HSE06 predicts that a tantalum substitutional on titanium in Ti₂BaF₁₀ in C2/c (remark: further charges may be stable) has a (+1/0) CTL above the VBM of 5.39 eV and a (+1/0) CTL below the CBM of 0.81 eV.
r2SCAN predicts that Sc₆BiS₄(001) in Cmcm (outermost layer BiSc, subsurface Sc) has a workfunction of 3.18 eV.
r2SCAN+rVV10 with HSE06 band edges predicts that Cr on Mg's site in AgMg2AlSe4 in I-42m has a number of unpaired electrons in the +2 charge state of 2, a number of unpaired electrons in the +1 charge state of 3, a number of unpaired electrons in the 0 charge state of 4 and a number of unpaired electrons in the -1 charge state of 5.
r2SCAN with HSE06 band edges gives Sr on Si's site in 4H-SiC in P63mc (site 2a at 0 0 0) (remark: further charges may be stable) a FWHM at room temperature of the luminescence from electron capture by a centre of charge 0 of 0.39 eV.
r2SCAN+rVV10 with HSE06 band edges predicts that a bismuth vacancy in Bi₂GeTe₄ in R3̄m (remark: further charges may be stable) has a (+3/-3) CTL above the VBM of 0.15 eV and a (+3/-3) CTL below the CBM of 0.86 eV.
r2SCAN+rVV10 with HSE06 band edges predicts that C on N's site in h-BN in P63/mmc (in the growth that favours it most) (remark: further charges may be stable) has a defect formation energy with E_F halfway between the VBM and CBM of 1.56 eV.
DD-RSH-CAM predicts that a phosphorus vacancy in NaP₁₅ in P1̄ (2i site at (0.11, 0.91, 0.35)) (remark: further charges may be stable) has a (+1/0) CTL above the VBM of 1.53 eV, a (+1/0) CTL below the CBM of 0.66 eV, a (0/-1) CTL above the VBM of 1.62 eV and a (0/-1) CTL below the CBM of 0.57 eV.
r2SCAN+rVV10 with HSE06 band edges gives a holmium substitutional on strontium in MgSr₂Sb₂ in Cmc2₁ (4a site at x = 0, y = 0.03, z = 0, growth conditions giving the lowest defect formation energy) an energy of formation for net charge +1 with the electron chemical potential at the VBM of -0.47 eV and an energy of formation for net charge 0 with the electron chemical potential at the VBM of 0.88 eV.
r2SCAN+rVV10 gives a dilute V impurity in orthorhombic PdSe₂ in Pbca (remark: it replaces Pd) a heat of solution ΔH_sol at the solubility limit of 1.01 eV, a misfit volume ΔV of -1.6 Å³ per solute atom and a solute magnetic moment of 2.2 μB.
r2SCAN with HSE06 band edges gives an aluminum substitutional on silicon in Y₄BaSi₅O₁₇ in P2₁/m (Wyck. 2e, frac. coords 0.06 0.25 0.78, defect's lowest-energy growth limit) (remark: further charges may be stable) an energy of formation for net charge 0 with the electron chemical potential at the VBM of 1.64 eV and an energy of formation for net charge -1 with the electron chemical potential at the VBM of 3.02 eV.
r2SCAN+rVV10 predicts that MgY₂Se₄ spinel(111) (outermost layer half a plane of Y, subsurface Mg, from the bulk band edges) has an E_vac − E_VBM of 5.20 eV.
HSE06 predicts that SnCaBa(101) in Pnma (outermost layer BaSn, subsurface Ba, from the bulk band edges) has an electron affinity of 2.17 eV.
r2SCAN+rVV10 predicts that Bi₃AsSe₃(100) in P2₁/m (outermost layer Se, subsurface Bi) has a surface formation energy of 0.27 J/m².
r2SCAN with HSE06 band edges predicts that a hafnium vacancy in tetragonal HfSrO₃ (remark: The perfect crystal gains by a distortion that a defect or a carrier set off in another calculation, so it is probably unstable at 0 K, and these numbers are for the undistorted form) has a (0/-4) CTL above the VBM of 1.63 eV and a (0/-4) CTL below the CBM of 4.10 eV.
r2SCAN with HSE06 band edges gives an oxygen vacancy in C-type Lu₂Si₂O₇ (2c (0, 0, 0.5)) (remark: further charges may be stable) a (+2/0) CTL above the VBM of 3.87 eV and a (+2/0) CTL below the CBM of 2.67 eV.
r2SCAN gives GaNbTiC(101̄1) in P6̄m2 (outermost layer Nb, subsurface C) a workfunction of 3.47 eV.